First-principles data

The (110) surface of CrNbO4 [No. 12] (O-terminated, with O and Cr beneath, from the bulk band edges) was studied in hybrid DFT (HSE06), where its E_vac − E_VBM equals 7.20 eV.
In the lab, ScB2 (P6/mmm) shows a work function of 2.8 eV (Richardson value, stabilized emission, A = 4.6 A/cm2/K2, thermionic emission). Within DFT (r2SCAN), the (10-10) surface of AlB2-type ScB2 (Sc-terminated, with B beneath) is found to have an E_vac − EF of 2.70 eV.
Within hybrid DFT (HSE06), the (010) surface of Sr2AgAuO4 [C2/m] (ending in half a plane of Sr over O, from the bulk band edges) is found to have an E_vac − E_VBM of 2.91 eV.
Within DFT (r2SCAN), the (001) surface of LiHSeO3 [P212121] (ending in O over Li, from the bulk band edges) is found to have an electron affinity χ of 2.02 eV.
A random alloy of In0.625Mn0.375N [P63mc] was studied in DFT (r2SCAN), where its volume per atom equals 14.0 Å^3/atom.
Within hybrid DFT (HSE06), the (010) surface of GeO [No. 29] (Ge-terminated, with O beneath, from the bulk band edges) is found to have an electron affinity χ of 2.67 eV.
Within hybrid DFT (HSE06), the (110) surface of Ca6NbO8 [No. 225] (terminated by half a plane of Ca, with 2 O beneath, from the bulk band edges) is found to have an E_vac − E_VBM of 3.66 eV.
Within r²SCAN+rVV10, the (10-10) surface of Ca5Sb3 [No. 193] (Ca-terminated, with Ca and Sb beneath) is found to have an E_vac − EF of 2.60 eV.
Within r²SCAN+rVV10 with HSE06 band edges, the H interstitial in CuHg2AlTe4 [No. 31] (growth conditions giving the lowest defect formation energy) is found to have a formation energy with the Fermi level at midgap of 1.73 eV.
The (001) surface of wurtzite-derived Zn3MoN4 (terminated by 3 N, with Zn3Mo beneath, from the bulk band edges) was studied in DFT (r2SCAN), where its E_vac − E_VBM equals 6.55 eV.
An Er substitutional on Cd in cubic CdTe (growth conditions giving the lowest defect formation energy) was studied in r²SCAN+rVV10 with HSE06 band edges, where its formation energy with the Fermi level at midgap equals 0.79 eV.
The H interstitial in Li4UO5 [No. 87] was studied in r²SCAN with HSE06 band edges, where its (+/0) CTL above the VBM equals 2.62 eV and its (+/0) CTL below the CBM equals 1.41 eV.